Simulation summary

- monoclinic ZrO2 (space group P21/c), Se on O's site, on the O site with 3 Zr neighbours at a mean 2.09 Å, net spin 0 μB at charge +8 and 1 μB at charge +7: HISS (remark: it has rearranged away from the named sites; one charge is never the lowest (negative U); an unsure charge correction) mass-weighted displacement ΔQ between the charge states (+8/+7) 5.06 amu^½ Å, largest displacement of an atom between the charge states (+8/+7) 0.63 Å
- ordered Hf0.5Zr0.5O2 (space group Pc, no. 7), lanthanum substitutional on zirconium (La_{Zr}), spin magnetic moments of 3 and 2 μB in charge states +2 and +1, respectively: HISS (remark: the same atoms are lower as another defect; the spin is unsure) mass-weighted displacement ΔQ between the charge states (+2/+1) 3.59 amu^½ Å, largest displacement of an atom between the charge states (+2/+1) 0.18 Å